Simulation summary

Task: estimate the HSE06 + Boltzmann transport with a constant mean free path result for SrHg2Sn2 [C2/m] (r2SCAN structure, axes b < c < a) (remark: not checked against measurements).
Answer: orbital magnetoresistance with the field perpendicular to the current (three-axis average, field × mean free path = 100 T nm) 3.8 %, orbital magnetoresistance with the field perpendicular to the current (three-axis average, field × mean free path = 1000 T nm) 98 %, orbital contribution to the longitudinal magnetoresistance at Bλ = 100 T nm, averaged over x, y and z 1.8 % and orbital contribution to the longitudinal magnetoresistance at Bλ = 1000 T nm, averaged over x, y and z 29 %

Task: estimate the HSE06 on r2SCAN geometries result for an O atom (bonded to 3 In and 1 Ga; 3.58 Å from the defect) at interstitial H (charge -1; as H on metal; nearest metals Ga at 1.7 Å, In at 2.0 Å, Ga at 2.7 Å, In at 3.3 Å and In at 3.3 Å) in amorphous oxide of In and Ga in the atomic ratio 1:1 (remark: such values missed their lab check; a learned potential made the glass; usually not the lowest form at this charge; the sign means little, as η is near 1).
Answer: ¹⁷O quadrupole coupling C_Q (eQV_zz/h) 2.23 MHz

Q: What does r2SCAN with HSE06 band edges give for W incorporated on the Zr sublattice in monoclinic ZrO₂ (remark: a charge may not be stable)?
A: The lowest stable charge state q is -2 e.

Q: What does r2SCAN+rVV10 give for a 3-atom Al cluster on bare TiN(100) (unreacted with the surface) (remark: this method missed its lab check)?
A: The energy of the heaped or upright form less the flat-lying form is 1.17 eV.

Q: What does RPBE ΔSCF on r2SCAN+rVV10 geometries give for a surface Rh atom (bonded to 9 Rh, and to N of the adsorbate; 0.1 Å above the adsorbate-free surface's top heavy atom) beside intact adsorbed aniline on clean Rh(111) (adsorbate coverage of 1.01 per nm²) (remark: its lab check passed, but had no case like this)?
A: The Rh 3d5/2 binding energy (referenced to the Fermi level, calibrated to one measured line) is 307.08 eV and the Rh 3d5/2 binding energy shift relative to the substrate peak is -0.14 eV.

Task: estimate the RPBE//rev-vdW-DF2 result for SiH₂Cl₂* on Ni/Si-terminated NiSi(111) with Si* preadsorbed at 2.6 nm⁻² (supercell area of 1.16 nm²) (remark: the same calculation in rev-vdW-DF2 missed its lab check on clean surfaces).
Answer: adsorbate binding energy (negative = attractive) 0.21 eV and change in adsorption energy relative to the clean surface (positive = weaker binding) 0.01 eV

Task: estimate the rev-vdW-DF2 result for the surface dissociation step CH₃CH₂CHC* + * → CH₃CHCHC* + H* on Al/Ni-terminated NiAl(110).
Answer: C-H bond length in the transition state (breaking bond) 1.51 Å, TS imaginary mode frequency with a frozen slab (absolute value) 983 1/cm, Bader charge on the adsorbate in the transition state (net) -1.27 e and E_ZPE(TS) − E_ZPE(IS) -0.15 eV

Task: estimate the DFT-PBEsol result for face-centered cubic K.
Answer: a-axis lattice constant 6.577 Å

Task: estimate the r2SCAN with half a core hole result for an O atom (neighbours Zn at 1.82 Å (which has 4 O), Zn at 1.89 Å (4 O), Zn at 1.91 Å (4 O); 2.63 Å from the defect) at an O vacancy (charge +2; the missing O was bonded to 1 Ga and 2 Zn; nearest metals Zn at 1.9 Å, Ga at 2.4 Å, Zn at 2.5 Å, Ga at 2.8 Å and Zn at 3.6 Å) in amorphous oxide with a metal composition of In:Ga:Zn = 1:3:6 (broadened by 1 eV, energy scale aligned to the experimental peak of ZnO) (remark: not checked against measurements; a learned potential made the glass).
Answer: X-ray absorption cross-section σ at O K-edge peak 1 of 3 0.74 Mb, O K-edge XAS intensity at the top of peak 2 of 3 (as a cross section) 0.92 Mb and maximum cross-section of the 3rd of 3 peaks in the O K-edge absorption spectrum 0.89 Mb

Task: estimate the scalar-relativistic r2SCAN result for an isolated neutral He–La atom pair (lowest-energy spin-unrestricted solution found).
Answer: net unpaired electron count at an internuclear distance of 0.6 Å 3, net unpaired electron count at an internuclear distance of 0.7 Å 3, net unpaired electron count at an internuclear distance of 0.8 Å 3, net unpaired electron count at an internuclear distance of 0.9 Å 3, net unpaired electron count at an internuclear distance of 1 Å 3 and net unpaired electron count at an internuclear distance of 1.1 Å 3

Q: What does rev-vdW-DF2//r2SCAN+rVV10 give for a full inhibitor layer of (dimethylamino)trimethylsilane (bound by SiMe3(NMe2) + H* → SiC3H9* + C2H7N) on a-Ta₂O₅ with a surface OH coverage of 4.7 per nm² (1.27 nm² supercell, coverage of 3.9 molecules/nm²) (remark: r2SCAN+rVV10 missed its lab check on layers' densities and losses; one patch of a glass that a learned potential made; the slab has a lower form)?
A: The total reaction energy of the layer divided by its number of molecules is -0.91 eV and the energy change on re-adsorption of the most loosely bound inhibitor molecule is -0.63 eV.

Q: What does r2SCAN on r2SCAN+rVV10 geometries give for reacted COS (turned into CHOS (with H from the slab, on Ru)) on 1 ML H(fcc)/Ru(0001) (adsorbate coverage of 0.99 per nm²) (remark: other products may be lower)?
A: The surface work function in the presence of the adsorbate is 5.14 eV.

Task: estimate the r2SCAN with half a core hole result for the O atom (of those within 4 Å) whose 1s level changes most at an O vacancy (charge 0) in amorphous-phase InGaZnO₄ (remark: such values missed their lab check; a learned potential made the glass; some sites may ionize in a larger cell; some sites include a lasting rearrangement of the glass).
Answer: mean O K-edge absorption onset over 64 sites (cross-section threshold 0.25 Mb, 1 eV broadening, calibrated to the measured ZnO peak) 531.63 eV, lowest site-resolved O K-edge NEXAFS onset (64 sites, threshold of 0.25 Mb, spectra broadened by 1 eV and calibrated to the experimental peak of ZnO) 530.28 eV, highest O K-edge XAS onset energy among 64 sites (at a cross section of 0.25 Mb, broadened by 1 eV, aligned to the experimental ZnO peak) 532.95 eV, SD (1σ) of the O K-edge XANES onset energy over 64 sites 0.56 eV, photon energy at which the O K-edge cross-section first reaches 0.25 Mb, averaged over the 3 sites bonded to 2 Ga and 1 Zn (1 eV broadening, calibrated to the measured ZnO peak) 532.60 eV and photon energy at which the O K-edge cross-section first reaches 0.25 Mb, averaged over the 6 sites bonded to 1 Ga and 2 Zn (1 eV broadening, calibrated to the measured ZnO peak) 531.79 eV

Task: estimate the DFT-r2SCAN result for manganese substituting for aluminum at the (211) twin boundary in θ-CuAl₂ (replacing the most tightly squeezed aluminum atom, one solute atom for every 0.74 nm²) (remark: not checked against measurements).
Answer: bulk-to-segregation-site energy difference for the solute, substitutional in bulk CuAl₂ as reference (negative = exothermic segregation) -0.15 eV

Q: What does ωB97M-V//ωB97X-D3(BJ) give for the gas-phase dissociation AlH2(PH3)⁻ → AlH(PH3) + H⁻ (remark: not checked against measurements)?
A: The dissociation energy (T = 0 K) is 2.36 eV.

Q: What does DFT-HSE06 give for Pca2₁ Hf₀.₅Zr₀.₅O₂ with Ca on 6.25% and W on 6.25% of the cation sites (zero external stress, random alloy modelled by one Hf₁₄Zr₁₄Ca₂W₂O₆₄ SQS) (remark: not checked against measurements)?
A: The calculated band gap (counting any defect levels) is 4.15 eV.

Q: What does optB88-vdW//r2SCAN+rVV10 give for the reaction SiMe3(NMe2) → SiMe3* + NMe2* (opening one of the surface's Si-Si bonds; SiMe3(NMe2) = (dimethylamino)trimethylsilane) on Si(100)-(2×1), with one H on each dimer atom (1.18 nm² cell) (remark: not checked against measurements)?
A: The ΔE, separated reactants → adsorbed products is -0.21 eV.

Q: What does r2SCAN-D4//ωB97X-D3(BJ) give for dissociative ionization of gaseous CH₃CF₃ by electron impact to give CF₃ + CH₃⁺ + 2 e⁻ (parent molecule: 1,1,1-trifluoroethane)?
A: The thermochemical threshold at 0 K is 14.16 eV.

Task: estimate the B2GP-PLYP-D3(BJ)//ωB97X-D3(BJ) result for gaseous MoH2F4 (name: tetrafluorodihydridomolybdenum) (remark: not checked against measurements).
Answer: vertical ionisation energy (VIE) 11.84 eV, adiabatic ionisation energy to the rearranged cation 8.23 eV, VEA 2.72 eV, adiabatic electron affinity (EA_a) 3.33 eV and VDE (anion) 3.78 eV

Q: What does DFT-r2SCAN give for an O atom (bonded to 2 Ga and 2 Zn; to 2 Ga and 1 Zn without the defect; 3.13 Å from the defect) at an O vacancy holding one H (charge -1; as H on metal; the missing O was bonded to 1 In, 1 Ga and 1 Zn; nearest metals Zn at 1.8 Å, In at 2.3 Å, Ga at 2.8 Å, Zn at 3.2 Å and Ga at 3.5 Å) in amorphous oxide with a metal composition of In:Ga:Zn = 1:3:2 (remark: not checked against measurements; a learned potential made the glass; metals trap two of the electrons, and in HSE06 such forms are almost never as stable as charge +1; includes a lasting rearrangement of the glass; without the cell's charged background, about 0.2 eV higher per unit of positive charge; with the core hole its sign may differ)?
A: The O 1s XPS binding energy shift (initial-state approximation) referenced to the mean of all O sites in the defect-free film is 0.93 eV and the defect-induced initial-state shift in the O 1s binding energy of the same atom is 0.57 eV.

Q: What does transition-state theory on ωB97M-V//r2SCAN+rVV10 (no better than guessing on published processes) give for the initial uptake of HfCl4 after the inhibitor butanal (100 Pa; a full layer wherever it stays) on amorphous Si3N4 with 4.3 NH2 and 4.3 NH per nm² versus amorphous SiO2 with 4.1 OH per nm² (precursor at 10 Pa) (remark: r2SCAN+rVV10 missed its lab check on sticking probabilities; first steps on ideal surfaces, not a film's selectivity; one patch of a glass that a learned potential made; the slab has a lower form; this approach missed its lab check on selectivity)?
A: The log10 of the uptake selectivity for Si₃N₄ over SiO₂ (ratio of rates) at 150 °C is 0.0, the log10 of the uptake selectivity for Si₃N₄ over SiO₂ (ratio of rates) at 250 °C is 0.0 and the log10 of the uptake selectivity for Si₃N₄ over SiO₂ (ratio of rates) at 350 °C is 0.0.

Task: estimate the HSE06 on r2SCAN geometries result for an O atom (bonded to 3 In and 1 Ga; 2.44 Å from the defect) at interstitial H (charge -1; as H on metal; nearest metals Zn at 1.7 Å, In at 1.8 Å, In at 2.4 Å, In at 3.1 Å and Zn at 3.6 Å) in amorphous oxide with a metal composition of In:Ga:Zn = 2:1:2 (remark: such values missed their lab check; a learned potential made the glass; usually not the lowest form at this charge; the sign means little, as η is near 1).
Answer: ¹⁷O quadrupole coupling C_Q (eQV_zz/h) 3.56 MHz

Q: What does PBE0-D3(BJ)//ωB97X-D3(BJ) give for the gas-phase dissociative electron attachment e⁻ + MoCl(NCMe) → Mo(NCMe)⁻ + Cl (NCMe: acetonitrile) (remark: not checked against measurements; a ground state's spin is unsure)?
A: The thermochemical threshold at 0 K is 3.85 eV.

Task: estimate the PBE0-D3(BJ) result for gaseous CuCp(PH3).
Answer: Cu-C bond distance, center to ligand 2.185 Å, Cu-P bond distance, center to ligand 2.096 Å, IAO atomic charge at the Cu center 0.74 e and net Bader charge on the Cu center 0.38 e

Task: estimate the DFT-HSE06 result for an N vacancy with added O near the interface of pseudomorphic Al0.25Ga0.75N on GaN(0001) (1.6 Å deep in GaN, interface 1, Ga-face (0001) GaN/Al₀.₂₅Ga₀.₇₅N) (remark: one site in one model; not checked against measurements).
Answer: energy of reaction for passivation, with the atomic chemical potential fixed by O₂ molecules and EF at the centre of the GaN band gap (negative if energy is released) -5.14 eV and passivation reaction energy (negative if exothermic) from H2O, releasing H2 (Fermi level at mid-gap of GaN) -2.53 eV

Q: What does HSE06 + Boltzmann transport with a constant mean free path give for GaTa₄Se₈ [F-43m] (geometry optimized at the r²SCAN level) (remark: the same calculation in r2SCAN missed its lab check)?
A: The apparent carrier concentration from the magnitude of the mean Hall coefficient at 295 K is 0.552 ×10²² cm⁻³ and the μ_Hall/ℓ (T = 295 K, MFP ℓ in nm) is 2.40 cm²/Vs.

Task: estimate the PBE0-D3(BJ)//ωB97X-D3(BJ) result for the gas-phase reaction Ru(cyclo[CHCHCHCHN])(EtCp) + Si(NH2)4 → Ru(NHSi(NH2)3)(EtCp) + cyclo[CHCHCHCHNH] (second reactant: a molecular model of an amino group; surface modeled: silicon nitride) (remark: not checked against measurements; the saddle lies below the separated products; another of the model's groups binds in the highest saddle, which may lie too low).
Answer: singlet TS enthalpy relative to isolated reactants (T = 298 K) 83.2 kJ/mol

Task: estimate the transition-state theory on ωB97M(2)//PBE0-D3(BJ) result for the gas-phase reaction Zn(NEtMe)2 → Zn(NHMe)(NEtMe) + C2H4 (remark: not checked against measurements).
Answer: lg(k∞/s⁻¹) at T = 200 °C -16.4, lg(k∞/s⁻¹) at T = 300 °C -11.1 and lg(k∞/s⁻¹) at T = 400 °C -7.4

Q: What does rev-vdW-DF2 give for an ordered monolayer of the sulfonic acid C8H18O3S (R-SO3H → RSO3* + H*, R = octyl, H* on a surface anion) on bare m-WO₃(001) surface (surface density 3.69 molecules per nm², 2 in each cell) (remark: this kind of calculation missed its lab check)?
A: The monolayer height, measured from the uncoated surface's highest atom to the molecules' highest atom with H omitted is 8.3 Å.

Task: estimate the r2SCAN+rVV10 result for wz-AlN with a cation-site Sc concentration of 12.5% (cell relaxed to zero stress, single Al₄₂Sc₆N₄₈ SQS, all units switched together via the layered hexagonal phase) (remark: this method missed its lab check; real films switch at far lower fields).
Answer: intrinsic coercive field from max. dE/dP along the path, forward switching 23.5 MV/cm and ideal coercive field from the steepest point of the switching energy profile, backward 23.4 MV/cm

Task: estimate the a collision-limit estimate on PBE0-D3(BJ) result for the gas-phase reaction Li(dmp) → Li + dmp (dmp: 3-dimethylaminopropyl) (remark: not checked against measurements).
Answer: log10 of an upper bound on the high-pressure rate constant in s⁻¹ at 200 °C -7.1, log10 of an upper bound on the high-pressure rate constant in s⁻¹ at 300 °C -2.9 and log10 of an upper bound on the high-pressure rate constant in s⁻¹ at 400 °C 0.1

Q: What does r2SCAN+rVV10 give for wz-Ga₀.₇₅Sc₀.₂₅N with a cation-site Al concentration of 8.33% (zero external stress, random alloy modelled by one Ga₃₂Sc₁₂Al₄N₄₈ SQS)?
A: The mean BEC of N perpendicular to c is -2.76 e and the mean Z*zz of N (z ∥ c) is -2.91 e.